Calculations on an Al atom occupying a Mg lattice site in wurtzite-derived MgGeN2 with HSE06 yield a (0/+1) CTL above the VBM of 4.09 eV and a (0/+1) CTL below the CBM of 0.05 eV. With r²SCAN with HSE06 band edges, we obtain for Be on Si's site in Ag2BeSiS4 (I-4) (remark: further charges may be stable) a (−2/−1) CTL above the VBM of 1.32 eV and a (−2/−1) CTL below the CBM of 2.06 eV. With HSE06, we obtain for an O interstitial in Ca2Zr3O8 (C2/m, No. 12) (remark: further charges may be stable) a (+1/+2) CTL above the VBM of 1.14 eV, a (+1/+2) CTL below the CBM of 4.25 eV, a (0/+1) CTL above the VBM of 1.17 eV, a (0/+1) CTL below the CBM of 4.22 eV, a (−2/0) CTL above the VBM of 3.06 eV and a (−2/0) CTL below the CBM of 2.34 eV. With HSE06, we obtain for a Zr atom occupying a La lattice site in La3AgSiS7 (P6_3, No. 173) (remark: further charges may be stable) a (0/+1) CTL above the VBM of 2.14 eV and a (0/+1) CTL below the CBM of 0.65 eV. Calculations on a Cl interstitial in Cs2LiScCl6 (R-3m, No. 166) with HSE06 yield a (−1/+1) CTL above the VBM of 2.03 eV and a (−1/+1) CTL below the CBM of 3.38 eV. Calculations on an Al atom occupying a Zn lattice site in CaZn2As2 (P-3m1, No. 164) with r²SCAN with HSE06 band edges yield a (0/+1) CTL above the VBM of 1.27 eV and a (0/+1) CTL below the CBM of 0.01 eV. Calculations on N on O's site in MgHf2O5 (Cmcm) (site 8f at 0 0.31 0.07) with r²SCAN with HSE06 band edges (remark: further charges may be stable) yield a (+2/+3) CTL above the VBM of 0.44 eV, a (+2/+3) CTL below the CBM of 6.01 eV, a (0/+2) CTL above the VBM of 1.28 eV, a (0/+2) CTL below the CBM of 5.17 eV, a (−1/0) CTL above the VBM of 2.13 eV and a (−1/0) CTL below the CBM of 4.32 eV. With r²SCAN with HSE06 band edges, we obtain for a missing O atom in Mg2Pt3O8 (C2/m, No. 12) (on the 4i (0.1, 0, 0.36) site) (remark: further charges may be stable) a (−1/0) CTL above the VBM of 2.19 eV and a (−1/0) CTL below the CBM of 0.85 eV.